Computed values

When Mg3CuAl3Ge2 in P-62m is calculated with DFT-PBEsol, the elastic stiffness c33 is 140.8 GPa, the elastic stiffness c44 is 36.88 GPa, the ν (Hill average) is 0.256, the longitudinal wave velocity of the polycrystalline aggregate is 5.821 km s⁻¹, the polycrystalline shear wave velocity is 3.332 km s⁻¹ and the Debye temperature derived from elastic moduli is 426.5 K. When trigonal BaAl2Ge2O8 in P-3 is calculated with DFT-PBEsol, the elastic stiffness c33 is 110.3 GPa, the elastic stiffness c44 is 25.00 GPa, the ν (Hill average) is 0.334, the longitudinal wave velocity of the polycrystalline aggregate is 5.693 km s⁻¹, the polycrystalline shear wave velocity is 2.845 km s⁻¹ and the Debye temperature derived from elastic moduli is 380.4 K. We ran DFT-PBEsol on trigonal Li2RhO2F in P-3m1 and found that its elastic stiffness c33 is 145.6 GPa, its elastic stiffness c44 is 38.31 GPa, its ν (Hill average) is 0.305, its longitudinal wave velocity of the polycrystalline aggregate is 5.719 km s⁻¹, its polycrystalline shear wave velocity is 3.031 km s⁻¹ and its Debye temperature derived from elastic moduli is 483.3 K. When rhombohedral HgGeF6 in R-3 is calculated with DFT-PBEsol, the elastic stiffness c33 is 49.78 GPa, the elastic stiffness c44 is 20.01 GPa, the ν (Hill average) is 0.267, the longitudinal wave velocity of the polycrystalline aggregate is 2.546 km s⁻¹, the polycrystalline shear wave velocity is 1.435 km s⁻¹ and the Debye temperature derived from elastic moduli is 198.1 K. We ran hybrid DFT (HSE06) on WRu3Ge4 in R3 and found that its elastic stiffness c33 is 400.6 GPa, its elastic stiffness c44 is 67.42 GPa, its ν (Hill average) is 0.312, its longitudinal wave velocity of the polycrystalline aggregate is 5.365 km s⁻¹, its polycrystalline shear wave velocity is 2.807 km s⁻¹ and its Debye temperature derived from elastic moduli is 384.3 K. We ran DFT-PBEsol on Ru5GeSi4 in P4/mmm and found that its elastic stiffness c33 is 501.4 GPa, its elastic stiffness c44 is 83.79 GPa, its ν (Hill average) is 0.315, its longitudinal wave velocity of the polycrystalline aggregate is 6.803 km s⁻¹, its polycrystalline shear wave velocity is 3.537 km s⁻¹ and its Debye temperature derived from elastic moduli is 507.1 K. When rhombohedral RaGa2Br6 in R3 is calculated with HSE06+D3(BJ), the elastic stiffness c33 is 19.95 GPa, the elastic stiffness c44 is 5.03 GPa and the ν (Hill average) is 0.355. We ran rVV10 on hexagonal TiMoS2Se2 in P-6m2 and found that its elastic stiffness c33 is 50.18 GPa, its elastic stiffness c44 is 7.75 GPa and its ν (Hill average) is 0.290. When trigonal SbB3P2As2 in P3m1 is calculated with GFN1-xTB (tight binding), the elastic stiffness c33 is 310.6 GPa, the elastic stiffness c44 is 41.31 GPa and the ν (Hill average) is 0.275. We ran DFT-PBEsol on hexagonal Zr4SiC2S in P-6m2 and found that its elastic stiffness c33 is 309.9 GPa, its elastic stiffness c44 is 139.3 GPa, its ν (Hill average) is 0.230, its longitudinal wave velocity of the polycrystalline aggregate is 7.270 km s⁻¹, its polycrystalline shear wave velocity is 4.306 km s⁻¹ and its Debye temperature derived from elastic moduli is 570.4 K. We ran DFT-PBEsol on rhombohedral Ag2CaGeCl6 in R3 and found that its elastic stiffness c33 is 48.47 GPa, its elastic stiffness c44 is 9.81 GPa, its ν (Hill average) is 0.409, its longitudinal wave velocity of the polycrystalline aggregate is 3.727 km s⁻¹, its polycrystalline shear wave velocity is 1.461 km s⁻¹ and its Debye temperature derived from elastic moduli is 170.4 K. We ran DFT-PBEsol on tetragonal ordered Zr0.5Ti2.5WZn2 in I4/mmm and found that its elastic stiffness c33 is 165.6 GPa, its elastic stiffness c44 is 70.30 GPa, its ν (Hill average) is 0.320, its longitudinal wave velocity of the polycrystalline aggregate is 5.049 km s⁻¹, its polycrystalline shear wave velocity is 2.599 km s⁻¹ and its Debye temperature derived from elastic moduli is 345.6 K. When tetragonal Hf3Zn2In in P4/mmm is calculated with hybrid DFT (HSE06), the elastic stiffness c33 is 145.0 GPa, the elastic stiffness c44 is 73.13 GPa, the ν (Hill average) is 0.315, the longitudinal wave velocity of the polycrystalline aggregate is 3.869 km s⁻¹, the polycrystalline shear wave velocity is 2.012 km s⁻¹ and the Debye temperature derived from elastic moduli is 250.2 K. We ran DFT-PBEsol on Sr2Al3Ge in R-3m and found that its elastic stiffness c33 is 91.58 GPa, its elastic stiffness c44 is 42.40 GPa, its directionally averaged bare plasma frequency is 4.368 eV, its free-carrier plasma energy in the ab plane is 4.453 eV, its c-axis Drude plasma frequency is 4.194 eV and its direction-averaged ρλ is 16.67 10⁻¹⁶ Ω m². We ran DFT-PBEsol on tetragonal Ag3BiS4 in I-42m and found that its elastic stiffness c33 is 69.59 GPa, its elastic stiffness c44 is 17.52 GPa, its ν (Hill average) is 0.415, its longitudinal wave velocity of the polycrystalline aggregate is 3.694 km s⁻¹, its polycrystalline shear wave velocity is 1.411 km s⁻¹ and its Debye temperature derived from elastic moduli is 165.2 K. When Ta5Pd2 in I4/mmm is calculated with DFT-PBEsol, the elastic stiffness c33 is 291.1 GPa, the elastic stiffness c44 is 93.00 GPa, the ν (Hill average) is 0.343, the longitudinal wave velocity of the polycrystalline aggregate is 4.479 km s⁻¹, the polycrystalline shear wave velocity is 2.189 km s⁻¹ and the Debye temperature derived from elastic moduli is 286.1 K. We ran DFT-PBEsol on tetragonal Y4ScAl5 in P4/mmm and found that its elastic stiffness c33 is 86.29 GPa, its elastic stiffness c44 is 72.99 GPa, its ν (Hill average) is 0.266, its longitudinal wave velocity of the polycrystalline aggregate is 5.428 km s⁻¹, its polycrystalline shear wave velocity is 3.065 km s⁻¹ and its Debye temperature derived from elastic moduli is 363.1 K. We ran hybrid DFT (HSE06) on rhombohedral Cu4SiP in R-3m and found that its elastic stiffness c33 is 181.3 GPa, its elastic stiffness c44 is 38.05 GPa, its ν (Hill average) is 0.352, its longitudinal wave velocity of the polycrystalline aggregate is 5.162 km s⁻¹, its polycrystalline shear wave velocity is 2.464 km s⁻¹ and its Debye temperature derived from elastic moduli is 342.6 K. When W5MoN6 in P-6m2 is calculated with DFT-PBEsol, the elastic stiffness c33 is 736.4 GPa, the elastic stiffness c44 is 121.0 GPa, the ν (Hill average) is 0.306, the longitudinal wave velocity of the polycrystalline aggregate is 6.458 km s⁻¹, the polycrystalline shear wave velocity is 3.413 km s⁻¹ and the Debye temperature derived from elastic moduli is 526.6 K. We ran DFT-PBEsol on trigonal Cs3Ta2BiO9 in P-3m1 and found that its elastic stiffness c33 is 280.8 GPa, its elastic stiffness c44 is 106.2 GPa, its ν (Hill average) is 0.213, its longitudinal wave velocity of the polycrystalline aggregate is 5.768 km s⁻¹, its polycrystalline shear wave velocity is 3.482 km s⁻¹ and its Debye temperature derived from elastic moduli is 471.4 K. We ran hybrid DFT (HSE06) on tetragonal Sn8PbSi in I-4 and found that its elastic stiffness c33 is 71.70 GPa, its elastic stiffness c44 is 35.32 GPa, its ν (Hill average) is 0.243, its longitudinal wave velocity of the polycrystalline aggregate is 3.766 km s⁻¹, its polycrystalline shear wave velocity is 2.195 km s⁻¹ and its Debye temperature derived from elastic moduli is 224.0 K. When tetragonal PtAgCu6 in P4/mmm is calculated with DFT-PBEsol, the elastic stiffness c33 is 217.9 GPa, the elastic stiffness c44 is 95.62 GPa, the ν (Hill average) is 0.336, the longitudinal wave velocity of the polycrystalline aggregate is 4.765 km s⁻¹, the polycrystalline shear wave velocity is 2.368 km s⁻¹ and the Debye temperature derived from elastic moduli is 340.8 K. We ran DFT-PBEsol on tetragonal ordered Ti0.5Zr0.5TaGe in I4mm and found that its elastic stiffness c33 is 319.6 GPa, its elastic stiffness c44 is 66.88 GPa and its ν (Hill average) is 0.342. We ran DFT-PBEsol on SrCu2SiS4 in I-42m and found that its elastic stiffness c33 is 56.01 GPa, its elastic stiffness c44 is 25.98 GPa, its ν (Hill average) is 0.351, its longitudinal wave velocity of the polycrystalline aggregate is 4.857 km s⁻¹, its polycrystalline shear wave velocity is 2.325 km s⁻¹ and its Debye temperature derived from elastic moduli is 290.8 K. We ran DFT-PBEsol on tetragonal CsNa2SbSe4 in I-42m and found that its elastic stiffness c33 is 20.34 GPa, its elastic stiffness c44 is 5.59 GPa, its ν (Hill average) is 0.326, its longitudinal wave velocity of the polycrystalline aggregate is 2.658 km s⁻¹, its polycrystalline shear wave velocity is 1.350 km s⁻¹ and its Debye temperature derived from elastic moduli is 140.6 K. We ran DFT-PBEsol on tetragonal CaBeF4 in I41/a and found that its elastic stiffness c33 is 129.7 GPa, its elastic stiffness c44 is 43.80 GPa, its ν (Hill average) is 0.296, its longitudinal wave velocity of the polycrystalline aggregate is 6.757 km s⁻¹, its polycrystalline shear wave velocity is 3.635 km s⁻¹ and its Debye temperature derived from elastic moduli is 546.9 K. We ran DFT-PBEsol on trigonal Cs3FCl2 in P-3m1 and found that its elastic stiffness c33 is 25.90 GPa, its elastic stiffness c44 is 12.34 GPa, its ν (Hill average) is 0.317, its longitudinal wave velocity of the polycrystalline aggregate is 2.655 km s⁻¹, its polycrystalline shear wave velocity is 1.375 km s⁻¹ and its Debye temperature derived from elastic moduli is 139.6 K. When tetragonal LaNi5Al2 in I4/mmm is calculated with DFT-PBEsol, the elastic stiffness c33 is 173.2 GPa, the elastic stiffness c44 is 42.45 GPa, the ν (Hill average) is 0.348, the longitudinal wave velocity of the polycrystalline aggregate is 5.029 km s⁻¹, the polycrystalline shear wave velocity is 2.426 km s⁻¹ and the Debye temperature derived from elastic moduli is 342.4 K. When rhombohedral ordered Sr0.5Ca0.5F in R-3m is calculated with hybrid DFT (HSE06), the elastic stiffness c33 is 75.70 GPa, the elastic stiffness c44 is 23.69 GPa, the ν (Hill average) is 0.287, the longitudinal wave velocity of the polycrystalline aggregate is 4.948 km s⁻¹, the polycrystalline shear wave velocity is 2.706 km s⁻¹ and the Debye temperature derived from elastic moduli is 314.4 K. We ran DFT-PBEsol on Zn2SnS4 in I-42m and found that its elastic stiffness c33 is 65.36 GPa, its elastic stiffness c44 is 34.10 GPa, its maximum zone-centre phonon frequency ω_max of the modelled cell is 342.1 cm⁻¹, its ν (Hill average) is 0.249, its longitudinal wave velocity of the polycrystalline aggregate is 4.164 km s⁻¹ and its polycrystalline shear wave velocity is 2.408 km s⁻¹. When tetragonal TiRu2RhAl2 in P4mm is calculated with DFT-PBEsol, the elastic stiffness c33 is 380.9 GPa, the elastic stiffness c44 is 103.6 GPa, the directionally averaged bare plasma frequency is 4.609 eV, the free-carrier plasma energy in the ab plane is 4.606 eV, the c-axis Drude plasma frequency is 4.617 eV and the direction-averaged ρλ is 14.02 10⁻¹⁶ Ω m². When tetragonal Ti3NbMoAl in I4/mmm is calculated with DFT-PBEsol, the elastic stiffness c33 is 201.7 GPa, the elastic stiffness c44 is 37.79 GPa, the ν (Hill average) is 0.364, the longitudinal wave velocity of the polycrystalline aggregate is 5.669 km s⁻¹, the polycrystalline shear wave velocity is 2.621 km s⁻¹ and the Debye temperature derived from elastic moduli is 348.1 K.